1. rock-salt MgO, O-site S (SO), charge +1, spin 1/2, about D2h symmetry: r²SCAN on HSE06 geometries net spin on all the Mg atoms 0.02 electrons, net spin on all the O atoms 0.59 electrons, net spin on all the S atoms 0.39 electrons